Q: What does r2SCAN+rVV10 on rev-vdW-DF2 geometries give for an ordered monolayer of the thiol C12H26S (R-SH → RS* + H*, R = dodecyl, H* on a surface anion) on bare β-Ga2O3(010) (coverage 4.37 molecules nm⁻², 3 per surface cell) (remark: this kind of calculation missed its lab check; such changes were mostly too negative; includes a rearrangement of the surface)?
A: The work function shift relative to the uncoated surface, from the vacuum potential step in the absence of band bending is -2.11 eV.